{"compound": "Al5P2AsN2", "space_group": "I-4m2, tetragonal", "system": "6 GPa", "method": "r²SCAN+D4", "remark": "without LO-TO splitting", "highest zone-center phonon [cm⁻¹]": 662}
{"compound": "Ga5NAs4", "space_group": "I-4m2, tetragonal", "method": "GFN1-xTB (tight binding)", "remark": "without LO-TO splitting", "highest zone-center phonon [cm⁻¹]": 354}
{"compound": "RbSrBi", "space_group": "P4/nmm, tetragonal", "method": "WC", "remark": "without LO-TO splitting", "highest zone-center phonon [cm⁻¹]": 129}
{"compound": "ordered Rb0.5Na0.5AgTe", "space_group": "P-3m1, trigonal", "method": "vdW-DF3-opt2", "remark": "without LO-TO splitting", "highest zone-center phonon [cm⁻¹]": 156}
{"compound": "Sc2GeS4", "space_group": "R-3m, rhombohedral", "system": "with the lattice vectors of Sc2GeSe4", "method": "rVV10", "remark": "without LO-TO splitting", "highest zone-center phonon [cm⁻¹]": 315}
{"compound": "ZnInSn", "space_group": "P4/nmm, tetragonal", "system": "with the lattice vectors of ZnInGa", "method": "HSE06", "remark": "without LO-TO splitting", "highest zone-center phonon [cm⁻¹]": 214}
{"compound": "In4SbBi3", "space_group": "P-43m", "method": "optB88-vdW", "remark": "without LO-TO splitting", "highest zone-center phonon [cm⁻¹]": 146}
{"compound": "CaHg", "space_group": "Cmcm", "system": "on the lattice of CaZn", "method": "HSE06", "remark": "without LO-TO splitting", "highest zone-center phonon [cm⁻¹]": 185}
{"compound": "Y3Sc3CuSi2", "space_group": "P-62m", "method": "PET-MAD-S 1.6 (machine-learned potential)", "remark": "without LO-TO splitting", "highest zone-center phonon [cm⁻¹]": 272}
{"compound": "Ca2Ag3La", "space_group": "P4/mmm, tetragonal", "method": "SevenNet-0 (machine-learned potential)", "remark": "without LO-TO splitting", "highest zone-center phonon [cm⁻¹]": 154}
{"compound": "Cs2OsO2F4", "space_group": "C2/m, monoclinic", "method": "SevenNet-l3i5 (machine-learned potential)", "remark": "without LO-TO splitting", "highest zone-center phonon [cm⁻¹]": 894}
{"compound": "BeMg3STe3", "space_group": "R3m, rhombohedral", "method": "HSE06", "remark": "without LO-TO splitting", "highest zone-center phonon [cm⁻¹]": 428}
{"compound": "La3YO", "space_group": "Pm-3m, cubic", "method": "HSE06", "remark": "without LO-TO splitting", "highest zone-center phonon [cm⁻¹]": 262}
{"compound": "BaZn4Si3", "space_group": "P4/mmm, tetragonal", "method": "PBEsol", "remark": "without LO-TO splitting", "highest zone-center phonon [cm⁻¹]": 366}
{"compound": "KYS2", "space_group": "R3m, rhombohedral", "method": "r2SCAN", "remark": "without LO-TO splitting", "highest zone-center phonon [cm⁻¹]": 276}
{"compound": "Ta2Se3", "space_group": "P21/m", "system": "-1.2% biaxial strain in the (100) plane", "method": "MACE-MPA-0 (machine-learned potential)", "remark": "without LO-TO splitting", "highest zone-center phonon [cm⁻¹]": 241}
{"compound": "Sn3Ge4C", "space_group": "P3m1", "system": "at 3 GPa", "method": "GFN1-xTB (tight binding)", "remark": "without LO-TO splitting", "highest zone-center phonon [cm⁻¹]": 680}
{"compound": "ZrTe", "space_group": "P-6m2, hexagonal", "method": "PBEsol", "remark": "without LO-TO splitting", "highest zone-center phonon [cm⁻¹]": 211}
{"compound": "WMoC2", "space_group": "Pmm2", "method": "MACE-MPA-0 (machine-learned potential)", "remark": "without LO-TO splitting", "highest zone-center phonon [cm⁻¹]": 607}
{"compound": "Pd2AgZn", "space_group": "Fm-3m, cubic", "method": "PBEsol", "remark": "without LO-TO splitting", "highest zone-center phonon [cm⁻¹]": 205}
{"compound": "K2CsSbO4", "space_group": "I-4, tetragonal", "method": "PBEsol", "remark": "without LO-TO splitting", "highest zone-center phonon [cm⁻¹]": 692}
{"compound": "Ta2TiIr", "space_group": "Fm-3m, cubic", "method": "HSE06", "remark": "without LO-TO splitting", "highest zone-center phonon [cm⁻¹]": 271}
{"compound": "LuYTa2O8", "space_group": "P2, monoclinic", "method": "MACE-MPA-0+D3(BJ) (machine-learned potential)", "remark": "without LO-TO splitting", "highest zone-center phonon [cm⁻¹]": 792}
{"compound": "KZn2BS3Cl2", "space_group": "R32, rhombohedral", "method": "r²SCAN+D3(BJ)-ATM", "remark": "without LO-TO splitting", "highest zone-center phonon [cm⁻¹]": 860}